Simulation summary

## Ba2CaAl (P4mm, No. 99), on the lattice of Sr2CaAl
DFT (PBEsol) results
density of states within about 0.2 eV of the Fermi level: 1.201 states/eV per atom
mean Fermi velocity: 2.749 10⁵ m/s
Drude plasma energy (mean over directions): 3.001 eV
Drude plasma energy (in the basal plane): 3.426 eV
Drude plasma energy (along c): 1.883 eV
resistivity times mean free path, ρλ (mean over directions): 19.51 10⁻¹⁶ Ω m²